{"compound": "clean W(110)", "system": "N atom (in C8H23HfN4; bonded to 2 C and Hf) of reacted Hf(NMe2)4 (split into C8H23HfN4 (on W) and H (on W)), adsorbate coverage of 0.88 per nm²", "method": "r²SCAN+rVV10", "remark": "other products may be lower", "N-C bond distance [Å]": 1.45, "N-Hf bond distance [Å]": 2.08, "z coordinate relative to the highest non-hydrogen atom of the slab without adsorbate [Å]": 4.7}
{"compound": "a-InGaZnO4", "system": "O atom (bonded to 2 In and 2 Zn; 3.84 Å from the defect) at an O vacancy (charge +2; the missing O was bonded to 1 In, 1 Ga and 2 Zn; nearest metals Zn at 2.2 Å, Zn at 2.4 Å, In at 2.4 Å, Ga at 3.0 Å and In at 3.6 Å)", "method": "LAK on r²SCAN geometries", "remark": "such values missed their lab check; a learned potential made the glass; includes a lasting rearrangement of the glass", "¹⁷O C_Q [MHz]": 2.15}